DFT results

HfBa2O4 [I4/mmm, #139] / r2SCAN+rVV10 / shear modulus: 63 GPa / Young's modulus: 162 GPa
ordered BSe0.4S0.6 [R-3m, #166] / r2SCAN+rVV10 / shear modulus: 44 GPa / Young's modulus: 106 GPa
lithium potassium tungstate (KLiWO4) [Cc, #9] / DFT-r2SCAN / shear modulus: 14 GPa / Young's modulus: 34 GPa
Al23LuB48 [R-3m, #166] / DFT-r2SCAN / shear modulus: 125 GPa / Young's modulus: 308 GPa
NbMg6Sb2N9 [C2/m, #12] / r2SCAN+rVV10 / shear modulus: 137 GPa / Young's modulus: 327 GPa
NiFeTiZrSb2 [P21/m, #11] / r2SCAN+rVV10 / shear modulus: 51 GPa / Young's modulus: 134 GPa
SrZnO2 [Pnma] / DFT-r2SCAN / shear modulus: 55 GPa / Young's modulus: 139 GPa
PdMgTeO6 [P-31c, #163] / DFT-r2SCAN / shear modulus: 73 GPa / Young's modulus: 186 GPa
SrRu2O6 [P-31m] / DFT-r2SCAN / shear modulus: 43 GPa / Young's modulus: 113 GPa
Cd7Pt3 [I4/mmm, #139] / DFT-r2SCAN / shear modulus: 37 GPa / Young's modulus: 98 GPa
Tl2BiO4B [P-1, #2] / DFT-r2SCAN / shear modulus: 12 GPa / Young's modulus: 29 GPa
MgLi6O4 [Fd-3m, #227] / DFT-r2SCAN / shear modulus: 63 GPa / Young's modulus: 151 GPa